Computed values

When an O atom (neighbours Zn at 1.89 Å (which has 3 O), Zn at 1.98 Å (4 O), Zn at 2.00 Å (4 O), Zn at 2.00 Å (4 O)) in a-InGaZnO4 (sample 1, generated by quenching, no defect introduced, smeared by 1 eV, energy axis anchored to the peak position measured for ZnO) is calculated with r²SCAN with a full core hole (remark: such values missed their lab check; a learned potential made the glass), the onset of the O K-edge absorption (where the cross-section reaches 0.25 Mb) is 531.88 eV, the centroid of the O K-edge absorption (over 528 to 548 eV) is 538.73 eV, the peak energy of the O K-edge absorption (1st of 3 peaks) is 535.3 eV, the peak energy of the O K-edge absorption (2nd of 3 peaks) is 537.8 eV and the peak energy of the O K-edge absorption (3rd of 3 peaks) is 545.3 eV.